Simulation summary

PBEsol+SOC run on VRuIr2O8 [Immm] (remark: doubtful: it includes the strain energy of another functional's geometry) finished: alloy formation enthalpy from the Cmmm parent compounds RuIrO4 and VIrO4 = 3.320 meV per atom